Simulation summary

| Crystal | Space group | Theory | Remark | Alloy formation enthalpy from the P2/m parent compounds Ag9Cu and Au9Cu [meV per atom] |
|---|---|---|---|---|
| Ag2Au7Cu | Pm | PBEsol | doubtful: the cell and its end members may not have kept one structure | -36.02 |